ωB97M-V/SMD//B3LYP-D4 gives the second transition state in the aqueous cleavage of the Ge-O bond of Ge(GeH3)3-OGeH3 (a cluster model of germanium's native oxide) by acid hydrolysis with H3O⁺ (3 further explicit waters, etchant at 1 mol/L, associative path; at this point: Ge-O breaks and H transfer) a Ge(central)–O(leaving) Wiberg index of 0.09, an IAO partial charge of the central Ge of 0.40 e and an intrinsic atomic orbital (IAO) charge of the departing oxygen of -0.84 e.